Simulation summary

compound	space group	case	theory	isotropic HFCC for ¹³C [MHz]	b(¹³C) (where A∥ = a + 2b) [MHz]	site spin magnetisation (Voronoi-cell integration) [electrons]	PAW-sphere s spin population of the atom [electrons]	p-projected spin magnetization within the atom's PAW sphere [electrons]
3C-silicon carbide	F4̄3m	Au dopant on a Si site (Au_Si), 3C polytype, charge +2, spin 1/2, about C3v symmetry, nucleus: C with 3 Si at 1.88 Å and 1 Au at 2.10 Å, with the most spin	HSE06	38.2	36.3	0.370	0.012	0.202